Simulation summary

monoclinic Ti6N5 (No. 12), (131) slab, top layer Ti6N5, then Ti6N5 by r²SCAN => E_surf 1.64 J/m²
orthorhombic BaAg2TiS4 (No. 23), (001) slab, top layer Ag, then 2 S, from the bulk band edges by r²SCAN => E_vac − E_VBM 4.91 eV
orthorhombic lithium orthogermanate (Li4GeO4) (No. 63), Li-site Eu (Eu_Li), 8g (0.15, 0.27, 0.25) by r²SCAN with HSE06 band edges => transition level ε(+/2+) measured from the VBM 2.34 eV, transition level ε(+/2+) measured down from the CBM 3.85 eV, transition level ε(−/+) measured from the VBM 4.84 eV, transition level ε(−/+) measured down from the CBM 1.35 eV
K2SeBr6 (P4/mnc), Br vacancy, site 8h at 0.21 0.3 0, in equilibrium with the phases into which the crystal would decompose by r²SCAN+rVV10 with HSE06 band edges => formation energy ΔE_f with the Fermi level at the center of the bandgap 0.81 eV